Calculated properties

Calculations on O (interstitial) at the (111) Al3Sc // (0001) Ru coincidence interface (solute coverage 1 atom per 0.87 nm², 3:13 coincidence cell, 16.1° rotation, Ru strained 2.7% and 2.7%) with DFT (PBEsol) (remark: the same calculation in r2SCAN missed its lab check; an idealized interface, with no sites tried inside the Ru; the conductor would break within itself first) yield a free-surface minus interface segregation energy per solute atom (Rice-Wang, negative = embrittling), with the solute on the Ru fracture surface of 0.22 eV.